Q: What does DFT-r2SCAN give for Nb$_{4}$CoNi (space group I422)?
A: The shear modulus is 62.9 GPa, the Young's modulus is 171 GPa, the Poisson ratio is 0.36, the density is 8.75 g/cm³, the hydrostatic bulk modulus is 207 GPa and the universal anisotropy index is 0.70.

Q: What does DFT-r2SCAN give for ScHfCo2 (space group P4/mmm)?
A: The shear modulus is 79.8 GPa, the Young's modulus is 198 GPa, the Poisson ratio is 0.24, the density is 9.02 g/cm³, the hydrostatic bulk modulus is 128 GPa and the universal anisotropy index is 0.03.